According to GFN1-xTB (tight binding), boron incorporated on the carbon sublattice (BC) in Ge<sub>2</sub>Si<sub>5</sub>C (No. 38) (site fraction 1/4) has a DOS near E<sub>F</sub> (about ±0.4 eV) of 0.232 states/eV per atom.
According to RS-DDH, a neutral vacancy on the oxygen sublattice (VO) (site 4 of 5) in H<sub>2</sub>InPO<sub>5</sub> (No. 2) (36-atom simulation cell) has a calculated largest energy gap near the Fermi level of 7.271 eV and a calculated energy gap between occupied and unoccupied states of 7.271 eV.
According to DFT-LDA, MnSr<sub>2</sub>O<sub>3</sub>Cl (No. 129) has a magnetic moment per atom of 0.57 μ_B/atom.
According to DFT (PBEsol), ordered GaP<sub>0.2</sub>As<sub>0.6</sub>Sb<sub>0.2</sub> (No. 44) (remark: without LO-TO splitting) has a highest phonon wavenumber at q = 0 (without LO–TO splitting) of 339 cm^-1.
At the GAM level, RhPdLa<sub>2</sub> (No. 6) (remark: doubtful: it relaxed to a cell whose proportions differ from the given one's by over 8%) shows a DOS near E<sub>F</sub> (about ±0.4 eV) of 0.860 states/eV per atom.
At the r2SCAN meta-GGA level, GaPdRu<sub>2</sub>Sc<sub>4</sub> (No. 166) shows a DOS near E<sub>F</sub> (about ±0.4 eV) of 0.467 states/eV per atom.
According to DFT-LDA, a slab model of the (0001) surface of Mo<sub>2</sub>Ti<sub>3</sub> (slab thickness ca. 9 Å, Miller indices {111} in the underlying cubic lattice, V substitution at the outermost Ti positions) has a magnetic moment per atom of 0.00 μ_B/atom.
According to HSE06 hybrid DFT, nitrogen incorporated on the sulfur sublattice (NS) (next to 2 Mo and 1 Ta) in a sheet of MoTaS<sub>2</sub>Se<sub>2</sub> (site fraction 1/12) (remark: doubtful) has a vacuum work function of 5.93 eV.
According to DFT (PBEsol), silver incorporated on the palladium sublattice (AgPd) in PdCeSb (No. 194) (x_Ag = 12.5%) has a lattice parameter a of 4.574 Å, a c of 7.761 Å, an average distance from the dopant site to its 3 nearest neighbors of 2.674 Å and a volume change per atom of 0.603 %.
According to r2SCAN+SOC, the (10-10) face of Zn<sub>6</sub>La<sub>2</sub>Ge<sub>3</sub> (No. 189) (film thickness 19.7 Å) has a DOS near E<sub>F</sub> (about ±0.2 eV) of 0.239 states/eV per atom.
According to DFT-LDA, the (10-10) surface of Mg4Rh2Ag3 (P-3m1) (7.7 Å film) (remark: doubtful: it includes the strain energy of another functional's geometry) has a surface formation energy of 1.79 J m-2.
According to PET-MAD-S 1.6 (machine-learned potential), indium incorporated on the palladium sublattice (InPd) in CuPt-type AgPd (site fraction 1/16) has a substitutional energy of -1.26 eV.
At the DFT-LDA level, h-Al<sub>2</sub>Ti shows a DOS near E<sub>F</sub> (about ±0.4 eV) of 0.480 states/eV per atom.
At the r2SCAN meta-GGA level, VBi<sub>2</sub>SbO<sub>8</sub> (No. 82) (remark: doubtful: the cell and its end members may not have kept one structure) shows a mixing enthalpy with respect to I41/a BiVO<sub>4</sub> and I41/a BiSbO<sub>4</sub> of 12.65 meV/atom.
According to BEEF-vdW, the (010) face of Ga<sub>2</sub>Ag<sub>5</sub>Ba (No. 71) (film thickness 11.3 Å) has a vacuum work function of 3.82 eV.
According to DFT (PBEsol), Pb<sub>4</sub>NaB<sub>3</sub>N<sub>6</sub> (No. 229) has a DOS near E<sub>F</sub> (about ±0.4 eV) of 0.123 states/eV per atom, a Hill shear modulus of 35.22 GPa, an E<sub>VRH</sub> of 92.53 GPa, a C11 of 135.3 GPa, a C12 of 56.42 GPa and a C44 of 32.65 GPa.